DFT results

wurtzite ZnO with Ca replacing Zn at the 180° domain wall on (213̄0) (IDB* domain wall, kink-to-kink distance 2½ cells, step carried by the kinks already present, charge state q = 0, planar defect density of 1 per 89 Å² of wall) was studied in PBEsol on r2SCAN+rVV10 geometries (remark: not checked against measurements), where its barrier for the wall to step through the defect (easier direction) equals 0.365 eV, its barrier for the wall to step through the defect (harder direction) equals 0.370 eV, its highest overall climb for the wall to pass the defect (easier direction) equals 0.585 eV, its highest overall climb for the wall to pass the defect (harder direction) equals 0.625 eV and its barrier for the same area of wall without the defect equals 0.482 eV.
Hf in place of Ti at the 180° domain wall on (100) in tetragonal PbTiO3 (with a and b clamped to SrTiO3, charge 0, defect at (0.5, 0.5, 0.5) of the non-polar parent's cell, one defect per 65 Å² of wall, wall moving held flat) was studied in PBEsol on r2SCAN+rVV10 geometries (remark: not checked against measurements), where its barrier for the wall to step through the defect (easier direction) equals 0.237 eV.
Na in place of Zn at the 180° domain wall on (21-30) in wurtzite ZnO (an IDB* with a kink every 2½ cells, whose step moves those kinks, charge -1, one defect per 89 Å² of wall) was studied in r2SCAN on r2SCAN+rVV10 geometries (remark: not checked against measurements; uncorrected for its images' field, which can attract the wall), where its barrier for the wall to step through the defect (easier direction) equals 0.398 eV, its barrier for the wall to step through the defect (harder direction) equals 0.402 eV, its highest overall climb for the wall to pass the defect (easier direction) equals 0.612 eV and its highest overall climb for the wall to pass the defect (harder direction) equals 0.657 eV.
polar orthorhombic Pca2₁ Hf₀.₅Zr₀.₅O₂ with Y on an Hf site paired with a vacant O site at the 180° domain wall on (110) (polar layers in register with the tetragonal pattern reversed, cation planes alternating along c, +1 charge state, complex at non-polar parent-cell coordinates (0, 0, 0) and (0.25, -0.25, 0.25), 3-fold O site, one defect per 74 Å² wall area, wall motion with O crossing the cation layer plane) was studied in LDA on r2SCAN+rVV10 geometries (remark: not checked against measurements; depends on the cell's width; a lower path may be missing; an upper bound; uncorrected for its images' field, which can attract the wall), where its barrier for the wall to step through the defect (easier direction) equals 0.265 eV, its barrier for the wall to step through the defect (harder direction) equals 1.055 eV, its highest overall climb for the wall to pass the defect (easier direction) equals 1.170 eV and its highest overall climb for the wall to pass the defect (harder direction) equals 1.171 eV.